crystal  system  functional  average length of the bonds undergoing the stretching vibration [angstrom]  longitudinal interatomic force constant (Cartesian IFC) of the bond [eV/Å²]  hydrogen-bonded H···O separation [angstrom]
α-cristobalite SiO2(101) with 4.9 single silanols per nm²  band of the O-H stretch of hydrogen-bonded OH bonded to Hf and Si (one mode per cell) at the reacting site before the step O-HfCl3* + Me2NNH2 → O-HfCl2(NHNMe2)* + HCl (earlier: HfCl4 binds at O-H and loses Cl as HCl), 1.6 nm² cell  r²SCAN+rVV10  0.978  42.9  2.15